Simulation summary

clean (110) surface of molybdenum, trimethylindium adsorbed on a full inhibitor layer of aniline (bound by aniline → C6H6N* + ½ H2; 2.6 per nm²), less one molecule per cell,, 1.54 nm² of surface per supercell; optB88-vdW//r²SCAN+rVV10 (remark: not checked against measurements); adsorption energy of the intact molecule, negative when bound: -1.95 eV
non-crystalline Ga2O3, Ga atom (bonded to 5 O; to 4 O without the defect; 3.53 Å from the defect) at interstitial H (charge -1; as H on metal; nearest metals Ga at 1.5 Å, Ga at 2.7 Å, Ga at 2.9 Å, Ga at 3.1 Å and Ga at 3.4 Å); r2SCAN (remark: not checked against measurements; a learned potential made the glass; usually not the lowest form at this charge; without the cell's charged background, about 0.2 eV higher per unit of positive charge; with the core hole its sign may differ); initial-state Ga 1s core-level binding energy shift relative to the Ga average in the defect-free film: -0.22 eV; Ga 1s BE shift (initial state only, same atom, defective minus pristine): -0.06 eV
Pca2₁ Hf0.5Zr0.5O2 with 6.25% Sc on cation sites, compensated by vacancies on 1.56% of O sites, lattice-matched to the polar phase's (001) plane under +1% biaxial strain, own minimum-energy orientation, cation disorder from a single Hf15Zr15Sc2O63 SQS; LDA (remark: not checked against measurements); relative energy with respect to the ferroelectric Pca2_1 film: -5.1 meV per formula unit
amorphous InGaZnO4 of low density (4.75 g/cm³), In atom (with a share of the trapped electrons; neighbours O at 2.13, 2.15, 2.25 and 2.33 Å; nearest metal In at 2.96 Å; 1.65 Å from the defect) at an O vacancy (charge 0; the missing O was bonded to 3 In; nearest metals In at 1.7 Å, In at 1.9 Å, In at 2.0 Å, Zn at 3.1 Å and Zn at 3.4 Å); HSE06 ΔSCF on r²SCAN geometries (remark: not checked against measurements; a learned potential made the glass); XPS chemical shift ΔEb of the In 3d level relative to its mean in the defect-free film: -0.64 eV
(110) surface of silicon with every outermost atom terminated by a single fluorine atom, etch step (*Si)(*SiF)SiF2 + HF(g) → (*Si)SiF3 + *SiHF (HF breaking the Si-Si chain bond; once the site has reacted with 1 F2), simulation box with 1.25 nm² in-plane area; RPBE//r²SCAN+rVV10 (remark: r2SCAN+rVV10 missed its lab check on barriers); ΔE‡ relative to the adsorbed reactants: 1.63 eV; barrier height relative to the separated reactants: 1.67 eV; reverse activation energy: 1.92 eV; overall activation energy (maximum energy increase from any state to any subsequent state): 1.67 eV
H-covered Si(001)-2×1, with its top layer of Ge, reaction H* + H* → H2(g) (recombinative desorption) with one atom from each of two neighbouring top atoms that aren't dimerised (GeH-H and GeH-H), slab model with a 2.36 nm² lateral cell; HSE06-D3(BJ)//r²SCAN+rVV10 with a CCSD(T) cluster correction (remark: not checked against measurements); reaction energy including product desorption: -0.04 eV; reaction energy ΔE before by-product desorption, products adsorbed: -0.09 eV; energy of desorption of the gaseous product: 0.05 eV
periodic bulk crystal of InF3 (space group R-3c), etch reaction InF3(s) + 2 pyridine(g) → InF3(py)2(g) (py = pyridine); r²SCAN+rVV10; overall energy of reaction per atom etched: 0.79 eV
a rearranged form of amorphous SiO2 with free OH, after adsorbing 2.8 HCl per nm², 1.45 nm² cell; rev-vdW-DF2//r²SCAN+rVV10 (remark: a rebuilt layer, which a real surface needn't reach; one patch of a glass that a learned potential made); surface-modification-induced change in vacuum level relative to the electrostatic potential at the slab center: 0.42 eV
gaseous SrCl2, name: strontium dichloride; binary-encounter-Bethe (BEB) theory on Hartree-Fock orbitals with an ωB97M-V threshold (remark: not checked against measurements); ⟨σ_ion v⟩ for Maxwellian electrons at kT_e = 2 eV: 4.6e-16 m³/s; ⟨σ_ion v⟩ for Maxwellian electrons at kT_e = 3 eV: 3.7e-15 m³/s; ⟨σ_ion v⟩ for Maxwellian electrons at kT_e = 5 eV: 2.2e-14 m³/s; ⟨σ_ion v⟩ for Maxwellian electrons at kT_e = 10 eV: 9.7e-14 m³/s
clean (0001) surface of ruthenium, reaction phenol → C6H5O* + H* (by C-H scission), 1.01 nm² slab cell, gas phase at 10 Pa; transition-state theory on r²SCAN+rVV10 (remark: this method missed its lab check on sticking probabilities; assumes that the H is carried off; with estimated vibrations); log10 of net reaction events per site per second at 150 °C, disregarding competing reactions: 4.1; log10 of net reaction events per site per second at 250 °C, disregarding competing reactions: 4.4; log10 of net reaction events per site per second at 350 °C, disregarding competing reactions: 4.3; log10 of net reaction events per site per second at 450 °C, disregarding competing reactions: 4.3
β-Si3N4(0001) with 6.0 × 10¹⁴ NH2/cm² and 6.0 × 10¹⁴ NH/cm², etch step (*N)2(*NH)Si(CH3) + HF(g) → (*N)2SiF(CH3)···*NH2 (HF adding across the Si-N back bond (to *NH)), simulation box with 1.50 nm² in-plane area; r²SCAN+rVV10; μ⊥(products adsorbed) − μ⊥(initial surface) per cell, positive toward the vacuum: -0.12 e Å
gaseous ZnMe(nBu), name: butyl(methyl)zinc; CCSD(T)//ωB97X-D3(BJ); vertical ionisation energy (VIE): 8.94 eV